r2SCAN+rVV10 predicts that SiH2(NMe2)2 adsorbed on bare Ru(0001) (coverage 0.99 per nm², intact) (remark: at best metastable, as a reacted form is lower in r2SCAN+rVV10) has a net Bader charge of the adsorbate of 0.12 e and a change in surface work function due to the adsorbate of -1.12 eV.